First-principles data

Crystal  Symmetry  Case  Theory  Result  experiment
Rb2Pd3Se4  Fddd  uniaxial [010] strain of +1%  GGA-PBEsol  distance from Rb to its farthest first-shell neighbor 4.215 Å; strain averaged over the two transverse directions -0.327 %  -
MgZnF4  I41/amd  at a pressure of 7.5 GPa  PET-OMat-S (machine-learned potential)  atomic volume 10.1 Å3/atom  -
MnPd3  Pm-3m  -  DFT-LDA  density 11.22 g/cm³; mean NN distance 2.695 Å; cell length a 3.811 Å; avg. NN distance at the Pd site (12 neighbors) 2.695 Å  -
GaSb  P4/mmm  -  r²SCAN  density of states N(E) averaged over approximately E_F ± 0.2 eV 0.491 states/eV per atom; ⟨v_F⟩ 10.09 10⁵ m/s  -
MoPF  P-6m2  -  r²SCAN+rVV10  net spin moment 0.10 μ_B/atom  -
VSe2  P-3m1  -  DFT-LDA  atomic volume 18.2 Å3/atom  -
Na2Si2O5  P4/mmm  +0.5% isotropic strain within the (100) plane  r²SCAN  energy difference ΔE with respect to the unstrained lattice -0.197 meV/atom; mean biaxial stress (tension positive) -0.848 GPa  -
GdPr2Ga12  Immm  -  PBE+U  atomic volume 20.6 Å3/atom  -
alpha-CsPbBr3  -  [001]–[110] shear strain: +3.6%  GGA-PBEsol  mean NN distance 3.172 Å; shortest Cs nearest-neighbour distance 4.103 Å; distance from Cs to its farthest first-shell neighbor 4.209 Å  -
TaZrCN  P3m1  uniaxial [1-100] strain of -2.4%  WC  density of states N(E) averaged over approximately E_F ± 0.2 eV 0.691 states/eV per atom; ⟨v_F⟩ 3.064 10⁵ m/s  -
wurtzite AlSb  P63mc  -  GGA-PBE  ΔE_f -0.16 eV per atom  AlSb (sphalerite, F-43m): formation enthalpy = -12.44 kcal/mol (298 K, extrapolated from 800 K with constant ΔCp, solid-electrolyte emf)
Si5GeN8  Pm  -  GGA-PBEsol  ΔE_f -1.16 eV per atom  -